r2SCAN gives Hf2InN (space group P63/mmc) (+2% biaxial strain in the (11-20) plane) a density of states within about 0.2 eV of the Fermi level of 0.355 states/eV per atom, an energy relative to the unstrained cell of 13.02 meV/atom and a mean in-plane stress, positive in tension of 5.957 GPa.